DFT results

Ge2Si2Sn (#44), neutral Sn-site vacancy (site 1 of 2), supercell size: 30 atoms by TASK -> calculated gap between the highest occupied and lowest unoccupied levels 0.000 eV
CoNa3O2 (#136) by HSE06 -> calculated Eg 2.3 eV
Se3Te5Zn8 (#8), Bi-for-Te substitution (site 5 of 5), 5% Bi substitution by HSE06 -> calculated largest eigenvalue gap in the neighborhood of the Fermi level 1.223 eV, calculated gap between the highest occupied and lowest unoccupied levels 0.000 eV
(110) In2N5Sc2Y surface (#139), 4.6 Å thick film by GGA-PBEsol -> conduction band minimum below the vacuum level 3.6 eV
Ni4P2Zr (#136), W-for-Zr substitution, 1/4 substitution by LDA -> D(E) averaged from about 0.4 eV below to about 0.4 eV above EF 0.695 states/eV per atom
In3Zr, slab model of the (100) surface, thickness ~11 Å, Pb replacing the outermost In atoms by HSE06 -> work function Φ 3.8 eV
Ag2Ca3Pd7 (#12), neutral Ag interstitial, 36-atom supercell, elemental reference states by r²SCAN -> formation energy 1.0 eV
Mg3ZnS4 (P-43m), Se substituting for S, 1 in 16 by M06-HF -> calculated largest eigenvalue gap in the neighborhood of the Fermi level 8.352 eV, calculated gap between the highest occupied and lowest unoccupied levels 8.352 eV